First-principles data

Task: estimate the r2SCAN on HSE06 geometries result for a vacancy–H defect pair (Va_Mg–Hᵢ) in MgO (charge 0, spin 1/2, about C4v symmetry, nucleus: Mg with 6 O at 2.04 to 2.15 Å, 2.14 Å from the atom with the most spin, mean of 4 alike) (remark: HSE06, which gave the structure, may spread the hole too far).
Answer: ²⁵Mg quadrupolar coupling constant C_Q 2.14 MHz and Voronoi atomic spin population ρ -0.005 electrons